Simulation summary

Formula & System & Method & Remark & Number of broken back bonds per cell \\
\hline
surface obtained from bare rutile TiO$_{2}$(110) by removing 3.5 O per nm² and incorporating 2 Br for every O lost & 1.15 nm² supercell & r²SCAN+rVV10 & sensitive to the slab's thickness & 0.0 \\